Calculated properties

Compound, Method, Remark, Bond dissociation energy (BDE) at 0 K [eV]
Pt–F bond in gas-phase PtF, ωB97M-V//ωB97X-D3(BJ), not checked against measurements; a ground state's spin is unsure, 3.61
gas-phase dissociation ZnMe(OMe) → ZnMe + OCH3, r²SCAN-D4//ωB97X-D3(BJ), not checked against measurements, 3.51
gas-phase dissociation AlCl(NMe2)2 → AlCl(NMe2) + NMe2, PBE0-D3(BJ)//ωB97X-D3(BJ), not checked against measurements, 3.67
gas-phase dissociation GeMe2 → GeMe + CH3, r²SCAN-D4//ωB97X-D3(BJ), not checked against measurements; a structure keeps a stray imaginary mode, 2.53